Computed values

r2SCAN+rVV10//rev-vdW-DF2 predicts that atomic O on Ru(10-15) pre-covered by ethylbenzene at 1.8 molecules/nm² (1.69 nm² cell, PhEt: ethylbenzene) (remark: the same calculation in rev-vdW-DF2 missed its lab check on clean surfaces; the clean surface's cell may differ in width) has a ΔΔE_ads vs. clean surface (positive = weaker binding) of -0.07 eV.